Within r²SCAN with hybrid band edges, the a-Sn0.7Hf0.3O2/GaN interface (remark: a learned potential made the glass; this method failed a lab check: barrier for electrons) is found to have a conduction band discontinuity ΔE_c (positive if higher in Sn0.7Hf0.3O2) of -0.439 eV.
the Nb3Si(100)/MgS(100) contact was studied in r²SCAN+rVV10 with HSE06 band edges (remark: this method failed a lab check: a barrier's change between two metals on one substrate), where its Schottky barrier to the conduction band equals 0.94 eV and its Schottky barrier to the valence band equals 2.89 eV.